First-principles data

Q: What does r2SCAN meta-GGA give for rhombohedral Y8P3Te4Se (space group R-3m)?
A: The average DOS within approximately ±0.4 eV of the Fermi level is 0.360 states/eV per atom.

Task: estimate the HSE06 hybrid DFT result for substitutional Ga on the B site (GaB) in tetragonal iron hemiboride (space group I4/mcm) (25% Ga).
Answer: average DOS within approximately ±0.4 eV of the Fermi level 0.303 states/eV per atom, electron spin polarization in an energy window around E_F -22.26 %, net μ_spin per cell 22.03 Bohr magnetons and largest local magnetic moment (spin contribution) 3.018 Bohr magnetons

Q: What does MACE-MPA-0 (machine-learned potential) give for Ag2Zn4AlGaO8 (space group Amm2)?
A: The cell volume per atom is 12.9 Å³ per atom.

Q: What does HSE06 hybrid DFT give for a (110)-oriented monoclinic Ti3Te4 surface (space group C2/m) (7.1 Å film) (remark: doubtful: it includes the strain energy of another functional's geometry)?
A: The surface formation energy is 0.65 J/m^2.